Computed values

crystal; symmetry; system; method; remark; total energy with respect to the Cm configuration with 46% unlike-atom pairs [meV/atom]
ZnCd2PbSe4; P1; ordered P1 structure with 58% unlike-atom pairs; Hartree-Fock; doubtful: it includes the strain energy of another functional's geometry; 4.486
ordered PtSSe0.5Te0.5; P1; ordered P1 structure with 58% unlike-atom pairs; DFT (LDA); doubtful: it includes the strain energy of another functional's geometry; -2.326